Calculated properties

Sc2Ti2Sn2O (I4/mmm) by DFT (r2SCAN) => density of states within about 0.4 eV of the Fermi energy 0.839 states/eV per atom
Hf3Zr2S6Se4 (P3m1), La_Zr center (next to 6 S), sublattice concentration 1/6 by rVV10 => substitutional energy 0.7 eV
SrLaPt2As2 (11-20) surface (P-3m1), t_film = 4.3 Å by hybrid DFT (HSE06) (remark: doubtful: it includes the strain energy of another functional's geometry) => surface formation energy 1.0 J/m^2
hexagonal HgO, Se_Hg center, sublattice concentration 1/12 by vdW-DF-cx => calculated largest eigenvalue gap in the neighborhood of the Fermi level 0.670 eV, calculated energy gap between occupied and unoccupied states 0.251 eV; vs observed: undoped HgO (montroydite, Pnma): band gap = 1.9 eV
YMnSiN (P4/nmm), (100) surface, 7.2 Å film by DFT-LDA => vacuum work function 3.8 eV
Y4AsP2 (P21/m), Ta_Y center (next to 4 P), sublattice concentration 1/16 by DFT (PBEsol) => substitutional energy 3.0 eV
Y3Se2 (R-3m), neutral Y vacancy (3-fold site), 35-atom cell by DFT (r2SCAN) => average outward breathing displacement of the defect's nearest neighbours -0.029 Å, maximum host-atom displacement Δr_max 0.117 Å
CsCdAs, (100) surface slab, thickness t ≈ 9 Å (ordered-cell indices) by DFT (PBEsol) => length of lattice vector a 4.603 Å, cell parameter along the b axis 8.654 Å, mean nearest-neighbor separation 2.978 Å, out-of-plane distance between the outermost atoms 7.500 Å
Zr4CoPt (100) surface (I422), t_film = 9.7 Å by DFT (PBEsol) => density of states within about 0.2 eV of the Fermi energy 1.351 states/eV per atom
InAl5Sb6 (P3m1), Al_i^0 center, supercell of 48 atoms by DFT (r2SCAN) => maximum host-atom displacement Δr_max 0.083 Å
Zr6MnIn2 (P-62m) by hybrid DFT (HSE06) => calculated band-gap energy 0.0 eV
beta-Nb2C, B_C center (site 2 of 2), sublattice concentration 1/9 by DFT (r2SCAN) => substitutional energy 1.0 eV
LaRhAgGa2 (P4/nmm) by OFR2 => density of states within about 0.2 eV of the Fermi energy 0.535 states/eV per atom
Mg2Y3Ag (P4/mmm) by DFT (r2SCAN) => ΔHf -0.2 eV/atom
Cs2UO4 (I4/mmm) by DFT (PBEsol) => calculated direct gap Eg,dir 1.865 eV
RbKZrCl6 (I-4) by hybrid DFT (HSE06) (remark: doubtful) => me* 2.53 m0
MgZn5S3Se3 (Cm) by TASK => calculated largest eigenvalue gap in the neighborhood of the Fermi level 3.463 eV, calculated energy gap between occupied and unoccupied states 3.463 eV
TaPt2 (001) surface (Pnma), t_film = 8.5 Å by hybrid DFT (HSE06) (remark: doubtful: it includes the strain energy of another functional's geometry) => surface formation energy 2.2 J/m^2
MgScRhZn (110) surface (F-43m), t_film = 4.5 Å by hybrid DFT (HSE06) => calculated band-gap energy 0.0 eV
La2YSc (R3m), (11-20) surface, 5.3 Å film by SevenNet-0 (machine-learned potential) => surface formation energy 0.5 J/m^2
MnS2 (R-3m), nanosheet, 2-layer-thick film by hybrid DFT (HSE06) => ionization potential (IP) 6.0 eV
ZrSnS4 (Imma) by mBJ => me* 0.34 m0
HfTi3Mn2 (P4/mmm) by PET-OMat-S (machine-learned potential) => c44 24.92 GPa, ν (Hill average) 0.366, polycrystalline longitudinal sound velocity 4.720 km/s, shear sound speed (polycrystalline) 2.170 km/s, ΘD (elastic) 292.6 K
ZrNb2C2 (100) surface (Immm), t_film = 6.4 Å by BEEF-vdW => density of states within about 0.2 eV of the Fermi energy 0.499 states/eV per atom